DFT results

DFT (PBE) run on ZrWC [No. 156], (11-20)-oriented surface, 7.8 Å thick layer (remark: doubtful: it includes the strain energy of another functional's geometry) finished: surface energy = 2.56 J/m2
DFT-LDA run on Ni2In3 [No. 164], (0001)-oriented surface, 5.3 Å thick layer (remark: doubtful: it includes the strain energy of another functional's geometry) finished: surface energy = 1.26 J/m2
EAM (force field) run on TaMo [Cmmm], (010) surface, 11.5 Å film finished: surface energy = 2.15 J/m2
PET-OMat-S (machine-learned potential) run on TiVSi4 [No. 38], (010)-oriented surface, 5.2 Å thick layer finished: surface energy = 1.92 J/m2
DFT-LDA run on EuGe2-type CaSi2 [P-3m1], (11-20) surface, 5.8 Å film (remark: doubtful: it includes the strain energy of another functional's geometry) finished: surface energy = 1.05 J/m2
DFT (PBEsol) run on ordered MgS0.5Se0.5 [No. 166], (11-20)-oriented surface, 5.6 Å thick layer finished: surface energy = 1.03 J/m2
WC run on ordered Sc0.8Al0.2N [No. 12], (110)-oriented surface, 8.8 Å thick layer (remark: doubtful: it includes the strain energy of another functional's geometry) finished: surface energy = 2.90 J/m2
SevenNet-0 (machine-learned potential) run on HfNi3 [No. 194], (0001)-oriented surface, 12.9 Å thick layer finished: surface energy = 1.71 J/m2
DFT (PBEsol) run on Pb2O3 [No. 63], (010)-oriented surface, 22.2 Å thick layer finished: surface energy = 0.33 J/m2
PET-OMat-S (machine-learned potential) run on Ge3C [No. 115], (100)-oriented surface, 16.3 Å thick layer finished: surface energy = 0.59 J/m2
SevenNet-0 (machine-learned potential) run on PtCuAl [No. 46], (010)-oriented surface, 13.1 Å thick layer finished: surface energy = 1.11 J/m2
rSCAN run on LaCo2As2 [I4/mmm], (101) surface, 11.4 Å film (remark: doubtful: it includes the strain energy of another functional's geometry) finished: surface energy = 1.21 J/m2
PET-OMAD-S (machine-learned potential) run on Ir4Cd [R-3m], (10-11) surface, 9.5 Å film finished: surface energy = 2.28 J/m2
DFT (PBEsol) run on GaPO4 [No. 82], (100)-oriented surface, 4.9 Å thick layer finished: surface energy = 0.90 J/m2
r2SCAN meta-GGA run on Ta2NbCN2 [No. 38], (010)-oriented surface, 4.6 Å thick layer (remark: doubtful: it includes the strain energy of another functional's geometry) finished: surface energy = 3.42 J/m2
PET-MAD-S 1.6 (machine-learned potential) run on Si2CGe [Pmn21], (110) surface, 9.2 Å film finished: surface energy = 1.61 J/m2